Computed values

crystal & case & functional & remark & mean phonon-defect scattering rate τ⁻¹ at a frequency of 1.5 THz [ns⁻¹] & mean phonon-defect scattering rate τ⁻¹ at a frequency of 2 THz [ns⁻¹] & mean phonon-defect scattering rate τ⁻¹ at a frequency of 3 THz [ns⁻¹] & mean phonon-defect scattering rate τ⁻¹ at a frequency of 4 THz [ns⁻¹] & mean phonon-defect scattering rate τ⁻¹ at a frequency of 6 THz [ns⁻¹] \\
\hline
monoclinic Ga2O3 & Pd_Ga center, 1×10²⁰ defects per cm³ on octahedral gallium sites, each of charge +1, ignoring scattering by free electrons and holes & HSE06 (partly with r2SCAN force constants) + T-matrix and Boltzmann transport & the same calculation in r2SCAN missed its lab check on dopants that give free carriers; the defect's scattering is probably a little low & 0.64 & 2.6 & 10 & 35 & 35 \\